* Nb(110) on MgF2(101) (rutile structure): r2SCAN+rVV10 with HSE06 band edges Ec − EF at the interface 2.63 eV
* Im3̄ IrAs₃ (110) on top of P2₁2₁2₁ BaGeO₃ (001): r2SCAN+rVV10 interfacial work of separation 0.63 J/m^2, shortest interfacial contact distance 2.02 Å, interface dipole potential 1.66 eV
* Cmcm ZrSi2(001) on P31c Si3N4(10-10): r2SCAN+rVV10 with HSE06 band edges (remark: this method failed a lab check: a barrier's change between two metals on one substrate) Ec − EF at the interface 4.18 eV, EF − Ev at the interface 1.96 eV
* Fm3̄m Th (110) on top of Pna2₁ MgSiN₂ (010): r2SCAN+rVV10 shortest interfacial contact distance 2.19 Å, interface dipole potential -0.23 eV
* Nb3Ge on ZnO(10-10): r2SCAN with HSE06 band edges (remark: this method failed its lab check) Ec − EF at the interface -0.38 eV, EF − Ev at the interface 2.88 eV
* Cmcm CaSO₄ (100) on top of R3̄m CdCN₂ (112̄0): r2SCAN+rVV10 interfacial work of separation 0.45 J/m^2, shortest interfacial contact distance 2.29 Å, interface dipole potential 0.71 eV
* Pt₃Sn–ZnO (0001) interface: r²SCAN interface energy 1.10 J/m^2
* Fm3̄m LaSe (100) on top of Fm3̄m Cu (111): r2SCAN+rVV10 interfacial work of separation 1.73 J/m^2, shortest interfacial contact distance 2.75 Å, contact potential difference -2.68 eV
* I4/mmm TiAl3(001) on Fm-3m Ni(100): r2SCAN+rVV10 interfacial work of separation 4.91 J/m^2, shortest interfacial contact distance 2.32 Å, contact potential difference -0.77 eV
* Ga₀.₀₆₂₅Al₀.₉₃₇₅N–Al₀.₈₇₅In₀.₁₂₅N heterointerface, (0001) orientation, at the in-plane lattice constant of GaN: HSE06 + SOC electron barrier from the first layer into the second layer -0.610 eV, calculated Eg(first layer) 4.930 eV, calculated Eg(second layer) 4.338 eV
* R3̄m CdCN₂ (011̄2)/Fd3̄m Si (100) interface: r2SCAN+rVV10 with HSE06 band edges hole barrier from the film into the substrate -1.73 eV, electron barrier from the substrate into the film 0.75 eV
* P-3m1 HfTe2(0001) on P4/nmm Bi2OS2(001): r2SCAN+rVV10 shortest interfacial contact distance 3.70 Å, interface dipole potential -0.04 eV
* Fm-3m InTe(100) on P21 HfZrO4(001) [ferroelectric hafnia (100)]: r2SCAN+rVV10 with HSE06 band edges (remark: this method failed a lab check: a barrier's change between two metals on one substrate) Ec − EF at the interface 1.82 eV, EF − Ev at the interface 3.90 eV
* R3m MoS₂ (0001)/R3̄m Sr₂NI (0001) interface: r2SCAN+rVV10 with HSE06 band edges hole barrier from the film into the substrate 0.60 eV, electron barrier from the substrate into the film -0.79 eV
* P2₁3 PdGa (100) on top of Pmc2₁ AlGaN₂ (010) [wurtzite (10-10)]: r2SCAN+rVV10 (remark: this method failed a lab check: work of separation) interfacial work of separation 2.07 J/m^2
* IrO₂–GaN (0001) interface: r2SCAN with HSE06 band edges (remark: this method failed its lab check) Ec − EF at the interface 2.79 eV, EF − Ev at the interface 0.37 eV
* P4/mmm NbRu (101) on top of P6₃/mmc Hf (101̄1): r2SCAN+rVV10 interfacial work of separation 4.28 J/m^2, shortest interfacial contact distance 2.61 Å, contact potential difference 0.46 eV
* CoGa–InGaAs₂ (110) interface: r2SCAN with HSE06 band edges (remark: this method failed a lab check: a barrier's change between two contacts on one III–V crystal; this method failed a lab check: a barrier's change between two nitrides or other such compounds on Si or Ge) Ec − EF at the interface -0.06 eV, EF − Ev at the interface 0.57 eV
* SrGe0.25Zr0.75O3–Y0.5La0.5ScO3 heterointerface, (001) orientation, at the in-plane lattice constant of SrGe0.25Zr0.75O3: a dielectric-dependent hybrid + SOC hole barrier from the first layer into the second layer -0.437 eV, calculated Eg(first layer) 5.997 eV, calculated Eg(second layer) 6.233 eV
* film of Au (001) on polar orthorhombic hafnia-type HfO₂ (100): r2SCAN+rVV10 with HSE06 band edges Ec − EF at the interface 2.49 eV; vs experimental value: Au on HfO2: Schottky barrier for electrons 3.7 eV (film, internal photoemission)
* P3₁12 V₆C₅ (0001) on top of Pnma ScAlO₃ (110): r2SCAN+rVV10 (remark: this method failed a lab check: work of separation) interfacial work of separation 2.38 J/m^2
* Fe(110) on ZrO2(−111) (baddeleyite structure): r2SCAN+rVV10 interface distance d_int 1.43 Å
* film of Co (0001) on tetragonal zirconia-type HfO₂ (101): r2SCAN+rVV10 interface distance d_int 1.61 Å
* 2L-TaSe₂Cl₂: r2SCAN+rVV10 (remark: this method failed a lab check: work of separation) work of adhesion 0.231 J/m^2